Simulation summary

1. δ′-dititanium nitride, (001) surface, d_slab = 13.2 Å: PBEsol calculated electronic band gap 0.0 eV
2. GeSn2N4 (space group No. 122): SevenNet-l3i5 (machine-learned potential) bulk modulus B 138 GPa
3. intermetallic Ni2Cu5 (space group No. 12): EAM (force field) cell volume per atom 12 A^3/atom
4. PbSi2Ge3 (space group No. 44): r²SCAN (remark: doubtful: it includes the strain energy of another functional's geometry) formation enthalpy 0.1 eV per atom
5. YSc2InN4 (space group I4/mmm), (100) surface, 4.6 Å film: LDA ionization energy 3.9 eV
6. SnSiO4 (space group No. 65), Cl-on-O substitution (4-fold site), substituted fraction x = 1/16: PBEsol substitution energy 3.6 eV
7. ThSb2 (space group Cmme), Sn substituting for Sb (5-fold site), under +1.5% of biaxial strain in the (110) plane, 1 in 16: PBEsol electronic density of states near the Fermi level (within about 0.4 eV) 0.521 states/eV per atom
8. zinc-blende GaN (space group F-43m), neutral N vacancy, 32-atom cell: PBEsol (remark: doubtful) total magnetization of the cell 0.103 Bohr magnetons, largest on-site spin moment 0.005 Bohr magnetons
9. HfTaC2 (space group P4/mmm): PBEsol formation enthalpy -0.9 eV per atom
10. TaTi5C4Si2 (space group No. 156): PET-OMAD-S (machine-learned potential) elastic stiffness coefficient c44 164.8 GPa, νH 0.223
11. gallium aluminum phosphide (GaAl2P3) (space group No. 44), (100) surface, d_slab = 7.7 Å: BLYP+D3(BJ) ionization energy 5.3 eV
12. CaGeSi (space group R3m), (11-20) surface, 5.9 Å film: PBE+D3(BJ) vacuum work function 3.6 eV
13. tungsten (W) (space group No. 229): r²SCAN electronic density of states near the Fermi level (within about 0.2 eV) 0.392 states/eV per atom, Fermi-surface average of vF 8.479 10⁵ m/s
14. Mg3CdZn2O6 (space group P3m1), neutral Mg vacancy (site 2 of 3), 36-atom cell: HSE06+D3(BJ) calculated largest gap near EF 1.511 eV, calculated E_LUMO − E_HOMO 0.093 eV, total magnetization of the cell 2 Bohr magnetons, largest on-site spin moment 0.489 Bohr magnetons
15. Fe2GaAs (space group P21), (100) surface, 13.6 Å film: LDA (remark: doubtful) average distance from each atom to its closest neighbor 2.304 Å, height difference between the highest and lowest nuclei in the film 13.17 Å, minimum distance between any two atoms 2.253 Å
16. aluminum indium gallium selenide (Al2InGaSe4), two-dimensional crystal: PBE cell parameter a 3.851 Å, cell parameter along the b axis 6.688 Å, average distance from each atom to its closest neighbor 2.482 Å, separation of the outermost nuclei along the surface normal 5.147 Å, mean In–neighbor distance (4 nearest neighbors) 2.674 Å, mean Al–neighbor distance (4 nearest neighbors) 2.490 Å